Simulation summary

1. Hf3Zr2TiAu6 (space group Cmm2): HSE volume 19.1 Å³/atom